Calculated properties

low-density a-InGaZnO4 model with ρ = 5.53 g·cm⁻³, Ga atom (bonded to 4 O; 3.17 Å from the defect) at an O vacancy holding two H (charge 0; as two H on metals; the missing O was bonded to 2 In and 1 Zn; nearest metals In at 2.0 Å, Zn at 2.1 Å, In at 2.1 Å, Zn at 3.6 Å and Zn at 3.6 Å) | r2SCAN meta-GGA (remark: such values missed their lab check; a learned potential made the glass) | C_Q(⁷¹Ga): 19.4 MHz | quadrupole asymmetry parameter η: 0.32
amorphous SiO2 with 4.1 OH per nm², reaction [C5H13O2Si]* + Mo(CO)6 → [C5H13O2Si]Mo(CO)5* + CO at a full inhibitor layer of trimethoxy(propyl)silane (bound by Si(nPr)(OMe)3 + H* → SiC5H13O2* + CH4O; 2.8 per nm²), less one molecule per cell,, 1.45 nm² cell, gas at 10 Pa | transition-state theory on ωB97M-V//r2SCAN+rVV10 (remark: not checked against measurements; one patch of a glass that a learned potential made; the slab has a lower form; with estimated vibrations) | log10 of the net rate per site in s⁻¹ at 150 °C, ignoring competing reactions: -11.3 | log10 of the net rate per site in s⁻¹ at 250 °C, ignoring competing reactions: -9.3 | log10 of the net rate per site in s⁻¹ at 350 °C, ignoring competing reactions: -8.0
Si(100)-(2×1) with the dangling bond of every dimer atom saturated by one H, surface Si atom (bonded to 2 H and 2 Si; 0.1 Å above the adsorbate-free surface's top heavy atom) beside reacted AlHMe2 (inserted into a surface Si-Si bond), areal coverage of 0.85 per square nanometer | r2SCAN ΔSCF on r2SCAN+rVV10 geometries (remark: its lab check passed, but had no case like this; other products may be lower) | Si 2p3/2 BE (vs. E_vac of the adsorbate-free surface, one-point calibration to experiment): 104.77 eV | ΔEB(Si 2p3/2) relative to the substrate line: 0.92 eV | initial-state Si 2p3/2 chemical shift referenced to the substrate signal: 0.48 eV | final-state term of ΔEB(Si 2p3/2) relative to the substrate peak: 0.44 eV
monoclinic hafnium oxide, B in an interstitial position (B_i), charge -2, spin 1/2, about C1 symmetry, nucleus: Hf with 7 O at 2.03 to 2.29 Å and 1 B at 2.55 Å, 2.55 Å from the atom with the most spin | HSE06 hybrid DFT (remark: hardly checked against measurements for such a metal; this charge is never the stable one; the orbital term is left out, and may be large; the isotropic part lacks core polarization) | principal component of A(¹⁷⁷Hf) with the smallest absolute value: 3.26 MHz | ¹⁷⁷Hf principal hyperfine coupling constant (middle by magnitude): -6.11 MHz | ¹⁷⁷Hf principal hyperfine coupling constant (largest in magnitude): -12.1 MHz